[r²SCAN+SOC] YBeF₅ [C2/c, monoclinic]: magnitude of the valence-band spin splitting = 0.00 meV, spin-splitting parameter α of the valence band = 0.00 eV Å, conduction-electron spin splitting = 0.00 meV, CB spin-splitting coefficient α = 0.00 eV Å
[r²SCAN+rVV10] Bi₃SbSe₃ [P2₁/m, monoclinic]: nearest-neighbour Bi–Se distance = 2.73 angstrom, nearest-neighbour Bi–Sb distance = 3.00 angstrom
[r2SCAN] CaLaPt₂Ga₂ [P3̄m1, trigonal]: mean Bader effective charge Q_B of Ca = 1.41 e, mean Bader effective charge Q_B of La = 1.62 e, mean Bader effective charge Q_B of Pt = -1.58 e, mean Bader effective charge Q_B of Ga = 0.07 e
[r2SCAN] Ca2Pd5Sb2 [P4/mmm]: nearest-neighbour Pd–Sb distance = 2.58 angstrom, nearest-neighbour Ca–Pd distance = 2.89 angstrom, shortest Pd–Pd bond length = 2.89 angstrom
[r2SCAN] CsBiBrF₃ [C2/m, monoclinic]: E_hull = 30 meV per atom, cohesive energy (E_coh) = 3.55 eV per atom, volumetric mass density = 5.41 g cm⁻³, energy of formation including the spin-orbit interaction = -2.312 eV per atom
[r²SCAN+rVV10] K₂NaLiSe₂ [Ibam, orthorhombic]: m_h* (∥ a) = 1.2 m_0, hole effective mass along c = 1.3 m_0
[r2SCAN] La2NiRh [Fm-3m]: real part of the relative permittivity at 633 nm = 0.26, imaginary permittivity ε″ at 633 nm = 22
[r2SCAN] SrRhPF [P4/nmm, tetragonal]: nearest-neighbour Rh–P distance = 2.35 angstrom, nearest-neighbour Sr–F distance = 2.47 angstrom